At the HSE06 level, SrCaBiH (P4/nmm) shows a calculated minimum direct band gap of 1.67 eV.
According to PBE, ScNiSb (Pnma) has a ΔEf of -0.76 eV per atom.